Calculations on V_O near the SiO₂/polar-face 4H-SiC interface (model 3) (3.8 Å into the amorphous SiO₂ from interface 1, the Si face (0001) of 4H-SiC against SiO₂, site bonded to 2 Si) with TASK (remark: one site in one model; includes a wider rearrangement of the stack; the carrier is trapped on other atoms nearby; its rebonding leaves an atom further out short of a bond; not converged with the cell's size; the same calculation in HSE06 missed its lab check) yield a Hubbard U of the defect level, U_eff, with q = +1 as the middle charge state of -0.96 eV.